DFT results

When the third transition state in the aqueous cleavage of the Si-Si bond of SiH2(OH)-SiH3 (a cluster model of silicon) by F⁻ (3 further explicit waters, etchant at 1 mol/L, associative path; at this point: H transfer) is calculated with ωB97M-V/SMD//B3LYP-D4, the intrinsic atomic orbital (IAO) charge on the Si center is 1.41 e and the IAO atomic charge on the departing Si atom is -0.09 e.

When the second transition state in the aqueous cleavage of the Si-Si bond of Si(OH)2-Si on an edge of a ten-atom cage cut from silicon and capped with H, as on a (100) face (a cluster model of silicon) by water (3 further explicit waters, in pure water, direct path with no adduct; at this point: 2 H transfers) is calculated with ωB97M-V/SMD//B3LYP-D4, the intrinsic atomic orbital (IAO) charge on the Si center is 1.58 e and the IAO atomic charge on the departing Si atom is -0.20 e.

We ran ωB97M-V/SMD//B3LYP-D4 on the third intermediate in the aqueous cleavage of the Si-Si bond of SiH2-SiH2 in the ring SiH2(SiH2)4 (a cluster model of amorphous silicon) by F⁻ (3 further explicit waters, etchant at 1 mol/L, associative path; at this point: with the bond broken and a new group on the center) and found that its intrinsic atomic orbital (IAO) charge on the Si center is 0.90 e and its IAO atomic charge on the departing Si atom is -0.35 e.

When the second intermediate in the aqueous cleavage of the Si-Ge bond of Si(OSiH3)2(GeH3)-GeH3 (a cluster model of SiGe under its native oxide) by HF (3 further explicit waters, etchant at 1 mol/L, associative path; at this point: with the bond broken and a new group on the center) is calculated with ωB97M-V/SMD//B3LYP-D4, the intrinsic atomic orbital (IAO) charge on the Si center is 1.60 e, the IAO atomic charge on the departing Ge atom is -0.30 e and the Wiberg index of the Si–F bond just formed is 0.61.

We ran ωB97M-V/SMD//B3LYP-D4 on the second intermediate (Int2) for OH⁻ attack on Si(GeH3)2(OH)-GeH3 (a cluster representing SiGe) leading to Si–Ge bond rupture in water (3 further explicit waters, etchant at 1 mol/L, associative path; at this point: with the bond broken and a new group on the center) and found that its intrinsic atomic orbital (IAO) charge on the Si center is 1.12 e and its IAO atomic charge on the departing Ge atom is -0.37 e.

When the fourth transition state in the aqueous cleavage of the Si-Si bond of SiH3-SiH3 (a cluster model of silicon) by HF2⁻ (3 further explicit waters, etchant at 1 mol/L, associative path; at this point: 2 H transfers) is calculated with ωB97M-V/SMD//B3LYP-D4, the intrinsic atomic orbital (IAO) charge on the Si center is 1.11 e and the IAO atomic charge on the departing Si atom is -0.19 e.

When the second transition state in the aqueous cleavage of the Si-Si bond of Si(SiH3)2(OH)-SiH3 (a cluster model of silicon) by water (helped by F⁻) (3 further explicit waters, etchant at 1 mol/L, direct path with no adduct; at this point: H transfer) is calculated with ωB97M-V/SMD//B3LYP-D4, the intrinsic atomic orbital (IAO) charge on the Si center is 1.05 e and the IAO atomic charge on the departing Si atom is -0.02 e.

We ran ωB97M-V/SMD//B3LYP-D4 on the third transition state in the aqueous cleavage of the Si-Si bond of Si(OH)F2-SiH3 (a cluster model of silicon) by HF (3 further explicit waters, etchant at 1 mol/L, associative path; at this point: 3 H transfers) and found that its intrinsic atomic orbital (IAO) charge on the Si center is 2.12 e and its IAO atomic charge on the departing Si atom is -0.14 e.

We ran ωB97M-V/SMD//B3LYP-D4 on the second intermediate in the aqueous cleavage of the Si-Si bond of Si(SiH3)2(OH)-SiH3 (a cluster model of silicon) by water (6 further explicit waters, in pure water, associative path; at this point: with the bond broken and a new group on the center) and found that its intrinsic atomic orbital (IAO) charge on the Si center is 1.03 e and its IAO atomic charge on the departing Si atom is -0.25 e.

We ran ωB97M-V/SMD//B3LYP-D4 on the third transition state in the aqueous cleavage of the Si-Si bond of Si(OH)3-SiH3 (a cluster model of silicon) by F⁻ with NH4⁺ (3 further explicit waters, etchant at 1 mol/L, its parts already together, associative path; at this point: H transfer) and found that its intrinsic atomic orbital (IAO) charge on the Si center is 1.97 e and its IAO atomic charge on the departing Si atom is -0.08 e.

We ran ωB97M-V/SMD//B3LYP-D4 on the third transition state in the aqueous cleavage of the Si-Si bond of Si(SiH3)(OH)2-SiH3 (a cluster model of silicon) by OH⁻ (3 further explicit waters, etchant at 1 mol/L, associative path; at this point: H transfer) and found that its intrinsic atomic orbital (IAO) charge on the Si center is 1.51 e and its IAO atomic charge on the departing Si atom is -0.07 e.

We ran ωB97M-V/SMD//B3LYP-D4 on the second intermediate in the aqueous cleavage of the Si-Si bond of Si(OH)F2-SiH3 (a cluster model of silicon) by HF (3 further explicit waters, etchant at 1 mol/L, associative path; at this point: with the bond broken and a new group on the center) and found that its intrinsic atomic orbital (IAO) charge on the Si center is 2.13 e and its IAO atomic charge on the departing Si atom is -0.17 e.

We ran ωB97M-V/SMD//B3LYP-D4 on the second intermediate in the aqueous cleavage of the Si-Si bond of Si(SiH3)(OH)2-SiH3 (a cluster model of silicon) by F⁻ (3 further explicit waters, etchant at 1 mol/L, associative path; at this point: with the bond broken and a new group on the center) and found that its intrinsic atomic orbital (IAO) charge on the Si center is 1.59 e, its IAO atomic charge on the departing Si atom is -0.24 e and its Wiberg index of the Si–F bond just formed is 0.60.

We ran ωB97M-V/SMD//B3LYP-D4 on the second intermediate in the aqueous cleavage of the Si-H bond of SiH-H on an edge of a ten-atom cage cut from silicon and capped with H, as on a (100) face (a cluster model of silicon) by OH⁻ (3 further explicit waters, etchant at 1 mol/L, associative path; at this point: with the bond broken and a new group on the center) and found that its intrinsic atomic orbital (IAO) charge on the Si center is 0.73 e, its IAO atomic charge on the departing H atom is -0.50 e and its Wiberg index of the Si–O bond just formed is 0.78.

When the third transition state in the aqueous cleavage of the Si-Si bond of Si(OH)3-SiH2OH (a cluster model of silicon) by HF2⁻ (3 further explicit waters, etchant at 1 mol/L, associative path; at this point: 2 H transfers) is calculated with ωB97M-V/SMD//B3LYP-D4, the intrinsic atomic orbital (IAO) charge on the Si center is 1.96 e and the IAO atomic charge on the departing Si atom is 0.41 e.

We ran ωB97M-V/SMD//B3LYP-D4 on the third transition state in the aqueous cleavage of the Si-Si bond of Si(GeH3)2(OH)-SiH3 (a cluster model of SiGe) by OH⁻ (3 further explicit waters, etchant at 1 mol/L, associative path; at this point: H transfer) and found that its intrinsic atomic orbital (IAO) charge on the Si center is 1.14 e and its IAO atomic charge on the departing Si atom is -0.05 e.

We ran ωB97M-V/SMD//B3LYP-D4 on the fourth transition state in the aqueous cleavage of the Si-Ge bond of SiH(GeH3)2-GeH3 (a cluster model of SiGe) by HF2⁻ (3 further explicit waters, etchant at 1 mol/L, associative path; at this point: 2 H transfers) and found that its intrinsic atomic orbital (IAO) charge on the Si center is 0.91 e and its IAO atomic charge on the departing Ge atom is -0.28 e.

When the fourth transition state in the aqueous oxidation of the Si-Sn bond of SiF3-SnH3 (a cluster model of SiGeSn) by HO2⁻ (3 further explicit waters, etchant at 1 mol/L, multistep oxidation; at this point: H transfer) is calculated with ωB97M-V/SMD//B3LYP-D4, the intrinsic atomic orbital (IAO) charge on the Si center is 2.06 e and the IAO atomic charge on the departing Sn atom is -0.17 e.

We ran ωB97M-V/SMD//B3LYP-D4 on the fourth transition state in the aqueous cleavage of the Si-Sn bond of Si(OH)3-SnH3 (a cluster model of SiGeSn) by water (3 further explicit waters, in pure water, associative path; at this point: Si-O breaks and H transfer) and found that its intrinsic atomic orbital (IAO) charge on the Si center is 1.92 e and its IAO atomic charge on the departing Sn atom is -0.04 e.

When the third intermediate in the aqueous cleavage of the Si-Si bond of SiH2(OH)-Si(OH)3 (a cluster model of silicon) by HF2⁻ (3 further explicit waters, etchant at 1 mol/L, associative path; at this point: with the bond broken and a new group on the center) is calculated with ωB97M-V/SMD//B3LYP-D4, the intrinsic atomic orbital (IAO) charge on the Si center is 1.46 e and the IAO atomic charge on the departing Si atom is 0.81 e.

We ran ωB97M-V/SMD//B3LYP-D4 on the second intermediate in the aqueous cleavage of the Si-Ge bond of Si(GeH3)(OH)2-GeH3 (a cluster model of SiGe) by water (helped by ethylenediamine) (3 further explicit waters, etchant at 1 mol/L, associative path; at this point: with the bond broken and a new group on the center) and found that its intrinsic atomic orbital (IAO) charge on the Si center is 1.54 e and its IAO atomic charge on the departing Ge atom is -0.39 e.

We ran ωB97M-V/SMD//B3LYP-D4 on the third transition state in the aqueous cleavage of the Si-Si bond of Si(OH)3-SiH3 (a cluster model of silicon) by water (3 further explicit waters, in pure water, associative path; at this point: 3 H transfers) and found that its intrinsic atomic orbital (IAO) charge on the Si center is 1.94 e and its IAO atomic charge on the departing Si atom is -0.07 e.

We ran ωB97M-V/SMD//B3LYP-D4 on the second intermediate in the aqueous cleavage of the Si-Sn bond of SiH2(OH)-SnH3 (a cluster model of SiGeSn) by OH⁻ (3 further explicit waters, etchant at 1 mol/L, associative path; at this point: with the bond broken and a new group on the center) and found that its intrinsic atomic orbital (IAO) charge on the Si center is 1.39 e and its IAO atomic charge on the departing Sn atom is -0.11 e.

When the third transition state in the aqueous cleavage of the Si-Ge bond of Si(OH)3-GeH3 (a cluster model of SiGe) by water (3 further explicit waters, in pure water, associative path; at this point: H transfer) is calculated with ωB97M-V/SMD//B3LYP-D4, the intrinsic atomic orbital (IAO) charge on the Si center is 1.95 e and the IAO atomic charge on the departing Ge atom is -0.18 e.

We ran ωB97M-V/SMD//B3LYP-D4 on the third transition state in the aqueous cleavage of the Si-Si bond of SiH(OH)-Si on an edge of a ten-atom cage cut from silicon and capped with H, as on a (100) face (a cluster model of silicon) by OH⁻ (3 further explicit waters, etchant at 1 mol/L, associative path; at this point: H transfer) and found that its intrinsic atomic orbital (IAO) charge on the Si center is 1.25 e and its IAO atomic charge on the departing Si atom is -0.16 e.

When the second intermediate in the aqueous cleavage of the Si-H bond of Si(SiH3)3-H (a cluster model of silicon) by OH⁻ with N(CH3)4⁺ (3 further explicit waters, etchant at 1 mol/L, its parts already together, associative path; at this point: with the bond broken and a new group on the center) is calculated with ωB97M-V/SMD//B3LYP-D4, the intrinsic atomic orbital (IAO) charge on the Si center is 0.51 e, the IAO atomic charge on the departing H atom is -0.63 e and the Wiberg index of the Si–O bond just formed is 0.77.

We ran ωB97M-V/SMD//B3LYP-D4 on the second intermediate in the aqueous cleavage of the Si-Si bond of SiH2(OH)-Si(SiH3)3 (a cluster model of silicon) by HF (3 further explicit waters, etchant at 1 mol/L, associative path; at this point: with the bond broken and a new group on the center) and found that its intrinsic atomic orbital (IAO) charge on the Si center is 1.45 e, its IAO atomic charge on the departing Si atom is -0.50 e and its Wiberg index of the Si–F bond just formed is 0.61.

When the third transition state in the aqueous cleavage of the Si-C bond of Si(CH2SiH3)2(OH)-CH2SiH3 (a cluster model of SiC or SiCO) by acid hydrolysis with H3O⁺ (3 further explicit waters, etchant at 1 mol/L, dissociative path; at this point: H transfer) is calculated with ωB97M-V/SMD//B3LYP-D4, the intrinsic atomic orbital (IAO) charge on the Si center is 1.63 e and the IAO atomic charge on the departing C atom is -0.89 e.